* cubic Y2O3, Cu dopant on an Y site (CuY), charge +1, spin 1/2, on the Y site with 6 O at a mean 2.28 Å, about C1 symmetry, nucleus: Cu with 4 O at 1.86 to 1.91 Å, part of the defect, 3.23 Å from the atom with the most spin: PBEsol on HSE06 geometries (remark: transition-metal guests' couplings missed their lab check) isotropic ⁶³Cu hyperfine coupling a 0.72 MHz, axial ⁶³Cu hyperfine coupling b (A∥ = a + 2b) 3.77 MHz
* alpha-quartz SiO2 (P3221), Zr-Cu pair (Zr_Si–Cu_i), charge 0, spin 1/2, about C1 symmetry, nucleus: Cu with 3 O at 2.13 to 2.44 Å and 1 Zr at 2.61 Å, part of the defect and with the most spin: PBEsol on HSE06 geometries (remark: transition-metal guests' couplings missed their lab check; this charge is never the stable one; much of the isotropic part may be the PAW potential's error; the orbital term is left out, and may be large) isotropic ⁶³Cu hyperfine coupling a 4247 MHz
* m-HfO2, Sr-Cu pair (Sr_Hf–Cu_i), charge +2, spin 1/2, about C1 symmetry, nucleus: Cu with 4 O at 1.81 to 1.83 Å and 2 Hf at 2.58 to 2.59 Å, part of the defect, 3.7 Å from the atom with the most spin: r²SCAN on HSE06 geometries (remark: transition-metal guests' couplings missed their lab check) isotropic ⁶³Cu hyperfine coupling a -0.70 MHz, axial ⁶³Cu hyperfine coupling b (A∥ = a + 2b) -0.32 MHz